Calculated properties

With r2SCAN-D4/SMD//B3LYP-D4, we obtain for the cleavage of the Si-Cl bond in SiH3-Cl by aqueous F⁻ (3 further explicit waters, etchant at 1 mol/L, associative path) (remark: this method missed its lab check) a reactant-complex free energy at 25 °C, referenced to the free reactants of 28.7 kJ mol⁻¹, a Gibbs free energy of the intermediate (adduct) relative to the separated reactants at 25 °C of -26.1 kJ mol⁻¹ and a G(product complex) − G(separated reactants) at 25 °C of -36.4 kJ mol⁻¹. Calculations on the reaction Sn(CH3)(OH)2-OSn(OH)2CH3 + HBr (aqueous Sn–O cleavage, tin-oxo resist cluster model) (3 further explicit waters, etchant at 1 mol/L, its parts already together, a path on which the metal first binds the new group) with LC-ωPBE-D3(BJ)/SMD//B3LYP-D4 (remark: this method missed its lab check; includes the metal's uptake of water; the metal may hold too few waters; forms with a further bridge, which can be much lower, were left out) yield a reactant-complex free energy at 25 °C, referenced to the free reactants of -40.4 kJ mol⁻¹, an activation free energy from the separated reactants to the first transition state (Sn–Br bond formation) at 25 °C of -14.8 kJ mol⁻¹, a ΔG of the intermediate vs. separated reactants (bond intact, new ligand other than H2O on the metal, 25 °C) of -59.4 kJ mol⁻¹ and a G(product complex) − G(separated reactants) at 25 °C of -39.6 kJ mol⁻¹. Calculations on HF2⁻ attack on a Si(OH)F2-OSi(OH)3 cluster representing SiO2 with Si–O bond rupture in aqueous medium (3 further explicit waters, etchant at 1 mol/L, associative path) with ωB97M-V/SMD//B3LYP-D4 (remark: this method missed its lab check) yield a reactant-complex free energy at 25 °C, referenced to the free reactants of -5.8 kJ mol⁻¹, a ΔG_TS1 referenced to the separate reactants (Si–F bond making and H transfer, T = 25 °C) of 4.7 kJ mol⁻¹, a ΔG of the first intermediate (adduct) vs. separated reactants at 25 °C of -21.1 kJ mol⁻¹, a Gibbs free energy of TS2 (Si–F bond formation with H transfer) relative to the separated reactants at 25 °C of 24.4 kJ mol⁻¹, a G_rel of intermediate 2 (adduct, 25 °C, reference: reactants at infinite separation) of 7.5 kJ mol⁻¹ and an Int3 adduct free energy vs. free reactants (25 °C) of -8.7 kJ mol⁻¹. Calculations on the aqueous cleavage of the Si-H bond of SiF3-H by water (3 further explicit waters, in pure water, associative path) with ωB97M-V/SMD//B3LYP-D4 (remark: this method missed its lab check) yield a reactant-complex free energy at 25 °C, referenced to the free reactants of 24.3 kJ mol⁻¹, a ΔG of the first intermediate (adduct) vs. separated reactants at 25 °C of 7.8 kJ mol⁻¹, a G_rel of intermediate 2 (adduct, 25 °C, reference: reactants at infinite separation) of 10.1 kJ mol⁻¹, a Gibbs energy of the third transition state relative to the separated reactants (Si-H breaks and 2 H transfers, 25 °C) of 64.2 kJ/mol and a G(product complex) − G(separated reactants) at 25 °C of -68.5 kJ mol⁻¹.